{"compound": "BiSeCl", "space_group": "R3m", "method": "PET-OMAD-S+D3(BJ) (machine-learned potential)", "κl,avg (300 K) [W/m·K]": 3.252, "lattice thermal conductivity κ⊥ (normal to c) at 300 K [W/m·K]": 4.189, "c-axis lattice thermal conductivity at 300 K [W/m·K]": 1.379, "isotropic average of the lattice thermal conductivity tensor at 300 K in the absence of isotopic disorder [W/m·K]": 3.278}
{"compound": "ordered Mg0.75Hg0.25Se", "space_group": "P-43m", "method": "r2SCAN", "κl,avg (300 K) [W/m·K]": 3.513, "isotropic average of the lattice thermal conductivity tensor at 300 K in the absence of isotopic disorder [W/m·K]": 3.622}